| Formula | Case | Theory | Remark | Result |
|---|---|---|---|---|
| Si | Cl on a lattice site, charge 0, spin 1/2, about C1 symmetry, nucleus: Si with 4 Si at 2.35 to 2.36 Å, 3.65 Å from the atom with the most spin | PBEsol on HSE06 geometries | may be spin-contaminated | Voronoi spin population of the atom 0.020 electrons |
| hydrogen interstitial (H_i) in the vicinity of the monolayer MoS₂/a-SiO₂ interface | 0.4 Å into the monolayer MoS2 from interface 1, bonded to 1 O at charge +1, bonded to 1 H at charge -1 | HSE06+D3(BJ) | one site in one model; includes a wider rearrangement of the stack; the defect moves or rebonds away from this site; its depth differs with its charge; this method missed its lab check; includes rebonding | mass-weighted displacement ΔQ between charge states +1 and -1 9.4 amu^½ Å |
| Ru(EtCp)2 adsorbed on Ru(10-15) precovered with 11.8 H per nm² | 1.69 nm² cell | rev-vdW-DF2 | an adsorbate's ring lies on the surface, and has nearly left its metal; an adsorbed state may be short-lived | shortest bond from adsorbate Ru to surface Ru 2.71 Å; nearest-neighbour C_ads–Ru_surf distance 2.17 Å; nearest-neighbour H_ads–Ru_surf distance 2.00 Å; r_max(C–C), adsorbate-internal bonds 1.54 Å; d_max(Ru-C) within the adsorbate 2.41 Å |
| antipolar orthorhombic (Pbca) Hf0.5Zr0.5O2 with Al on 12.5% of the cation sites and Mo on 6.25% of the cation sites | stress-free, one quasi-random Hf13Zr13Al4Mo2O64 cell | r2SCAN+rVV10 | - | Mo effective coordination number 5.5; average bond length lav of Mo 1.921 Å; O effective coordination number 3.2; average bond length lav of O 2.087 Å |
| monoclinic Ga₂O₃ | defect pair of substitutional Li on the Ga site and substitutional Zr on the Ga site, charge +1, spin 1, on the Ga site with 4 O at a mean 1.84 Å and the Ga site with 6 O at a mean 2.00 Å, about C1 symmetry, nucleus: Ga with 4 O at 1.81 to 1.89 Å, 3.54 Å from the atom with the most spin | r2SCAN on HSE06 geometries | - | Voronoi spin population of the atom -0.007 electrons |
| an extra Rh atom in amorphous SrTiO3 | charge +3, Fermi level at mid-gap, mean over cells' lowest sites | r2SCAN | not checked against measurements; a learned potential made the glass | solution energy referenced to bulk Rh 2.12 eV; dissolution energy with respect to a free Rh atom -3.29 eV |
| pristine RuAl(110) | ordered monolayer of the carboxylic acid C7H5F9O2 (R-COOH → RCOO* + ½ H2, R = 1H,1H,2H,2H-perfluorohexyl) | r2SCAN+rVV10 on rev-vdW-DF2 geometries | not checked against measurements; r2SCAN+rVV10's magnetism here may be an artefact; a small difference, which magnifies errors | reaction energy per additional molecule as coverage goes from 2.28 to 2.66 nm⁻² (negative if favourable) -1.1 eV; reaction energy per additional molecule as coverage goes from 2.66 to 3.19 nm⁻² (negative if favourable) -2.4 eV |
| amorphous SiO2 with 4.1 OH per nm² | reaction O-H* + O-B(NMe2)2* → (O)2B(NMe2)* + HNMe2 (later ligand exchange; following O-H* + B(NMe2)3 → O-B(NMe2)2* + HNMe2; the grafted B is bonded to one O of the surface), 1.45 nm² cell | transition-state theory on r2SCAN+rVV10 | this method missed its lab check on barriers; one patch of a glass that a learned potential made | decimal log of the per-second rate constant for surmounting the reaction barrier at 100 °C 4.5; decimal log of the per-second rate constant for surmounting the reaction barrier at 200 °C 6.2; decimal log of the per-second rate constant for surmounting the reaction barrier at 300 °C 7.3; decimal log of the per-second rate constant for surmounting the reaction barrier at 400 °C 8.1 |
| SiH₂Cl₂* → SiHCl₂* + H* on F-precovered, Si-terminated TaSi₂(10-12) (15.7 F/nm²) | 1.53 nm² cell | harmonic transition-state theory on optB88-vdW//rev-vdW-DF2 | the same calculation in rev-vdW-DF2 missed its lab check on clean surfaces' barriers; the layer has a lower arrangement that the search missed; the surface itself rearranges; counts from the reactant's rearranged layer; the search may have missed a lower arrangement of the layer; may include a further rebuilding of the surface | log10 of the reactive uptake coefficient at 300 °C, excluding site blocking by the layer -15.4 |
| extra Ti atom in fluorosilicate glass (SiOF) with 7% F | charge +3, Fermi level at mid-gap, mean over cells' lowest sites | DD-PBE0 on r2SCAN geometries | not checked against measurements; the glass is a bond-switching model | dissolution energy with respect to a free Ti atom -1.59 eV |
| GaN | defect pair of substitutional Mn on the Ga site and a missing N atom, charge +2, spin 3/2, about Cs symmetry, nucleus: Ga with 4 N at 1.93 to 1.95 Å, 3.24 Å from the atom with the most spin, mean of 2 alike | PBEsol on HSE06 geometries | may be spin-contaminated; the isotropic part lacks core polarization | ⁶⁹Ga isotropic hyperfine coupling 29.0 MHz; Ga-69 dipolar hyperfine constant A_dip (A∥ = A_iso + 2A_dip) 2.07 MHz |
| surface step Co(CH₂CHCH₂)(CO)₃* + O* → Co(CH₂CHCH₂)(CO)₂* + CO₂* on the (0001) face of cobalt | - | RPBE//rev-vdW-DF2 | this method puts whole depositions too far uphill; a ligand is bound by another atom than usual | surface reaction energy ΔE, each adsorbate in its own cell -0.06 eV |